Simulation summary

DFT-HSE06 predicts that Fe2Ga2AlN5 [I-4m2, no. 119] has a calculated band gap of 2.29 eV.
DFT-r2SCAN gives ScGaO3 [R3m, no. 160] a calculated band gap of 3.73 eV.
DFT-HSE06 predicts that λ-praseodymium borate (remark: 4f levels left out) has a calculated band gap of 6.35 eV.
r2SCAN+U predicts that Nb2Mo2O11 [P-1] has a calculated band gap of 2.11 eV.